DFT results

With r²SCAN, we obtain for Ba3BeZn2Si3 (P-62m) an E_f of -0.4 eV/atom.